First-principles data

DFT (LDA) run on InAt3 (C2/m), sheet, 2 layers (remark: doubtful) finished: CBM effective mass = 0.20 mₑ
DFT-PBEsol run on orthorhombic ordered Sr0.5Ca1.5GeO4 (No. 38) (remark: doubtful: it relaxed to a cell whose proportions differ from the given one's by over 8%) finished: CBM effective mass = 0.42 mₑ
DFT (LDA) run on Na4AgI5 (R-3m) finished: CBM effective mass = 0.27 mₑ
DFT-PBEsol run on monoclinic ordered MgSe0.4S0.4Te0.2 (No. 8) (remark: doubtful) finished: CBM effective mass = 0.29 mₑ
SCAN+rVV10 run on CsSnSb (P63mc) finished: CBM effective mass = 0.27 mₑ
DFT (LDA) run on Rb4KH5 (R-3m) (remark: doubtful) finished: CBM effective mass = 0.46 mₑ
MVS run on monoclinic LiH2N (No. 15), 2D sheet, 1-layer finished: CBM effective mass = 0.72 mₑ
DFT-HSE06 run on SrPb2I6 (C2/m) finished: CBM effective mass = 0.38 mₑ
DFT-r2SCAN run on CaIn2Te2S2 (C2) finished: CBM effective mass = 0.43 mₑ
DFT-PBEsol run on tetragonal CdFrP (No. 129) (remark: doubtful: the gap is so narrow that the bands may be inverted) finished: CBM effective mass = 0.06 mₑ
DFT-r2SCAN run on tetragonal VAu2AgSe4 (No. 111) (remark: doubtful) finished: CBM effective mass = 1.67 mₑ
DFT-r2SCAN run on triclinic ordered Al0.5Ga1.5SeSTe (No. 1) (remark: doubtful) finished: CBM effective mass = 0.39 mₑ
DFT (LDA) run on monoclinic Cd4Mg2S4TeSe (No. 8) finished: CBM effective mass = 0.11 mₑ
DFT (LDA) run on monoclinic AlGa2BAs4 (No. 8) finished: CBM effective mass = 0.30 mₑ
DFT-PBEsol run on RbKMg2BiSb (Imm2) finished: CBM effective mass = 0.10 mₑ
DFT-HSE06 run on rhombohedral SrSbO3 (No. 146) finished: CBM effective mass = 0.93 mₑ
PBEsol+D3 run on orthorhombic ordered AlP0.8Sb0.2 (No. 44) finished: CBM effective mass = 0.32 mₑ
r2SCAN-L run on MgAgCl3 (R-3) finished: CBM effective mass = 0.37 mₑ
SCAN+rVV10 run on orthorhombic Na2FrP (No. 59) finished: CBM effective mass = 0.11 mₑ
r2SCAN+rVV10 run on monoclinic ordered ScSn0.5Ge0.5SbTe4 (No. 6) finished: CBM effective mass = 0.30 mₑ
TASK run on monoclinic Bi3SbS2Te4 (No. 6) finished: CBM effective mass = 0.28 mₑ
HISS run on rhombohedral ordered GaP0.2As0.6Sb0.2 (No. 160) finished: CBM effective mass = 0.10 mₑ
DFT-HSE06 run on tetragonal Al2ZnSiAs4 (No. 121) finished: CBM effective mass = 0.34 mₑ
DFT-r2SCAN run on tetragonal BiZn4Sr4As3F4 (No. 107) finished: CBM effective mass = 0.22 mₑ
r2SCAN+SOC run on tetragonal NbRbFr2Te4 (No. 121) finished: CBM effective mass = 0.83 mₑ
r2SCAN+D3(BJ)-ATM run on monoclinic Sc2Se3 (No. 11) (remark: doubtful) finished: CBM effective mass = 0.79 mₑ
HISS run on YGaI4 (C2/m), sheet, 2 layers (remark: doubtful: the result may have an error that comes from the set-up or the analysis) finished: CBM effective mass = 0.62 mₑ
DFT-r2SCAN run on monoclinic MgCa5Te5S (No. 8) (remark: doubtful) finished: CBM effective mass = 0.39 mₑ
DFT-PBEsol run on HfPt2O6 (P-31m) (remark: doubtful) finished: CBM effective mass = 0.79 mₑ
TASK run on tetragonal Lu2SbPO8 (No. 111) (remark: doubtful) finished: CBM effective mass = 0.88 mₑ
r2SCAN+D3(BJ) run on monoclinic NiMg2Br6 (No. 12) (remark: doubtful) finished: CBM effective mass = 1.89 mₑ
TASK run on tetragonal Pb2AcNaS4 (No. 119) finished: CBM effective mass = 0.29 mₑ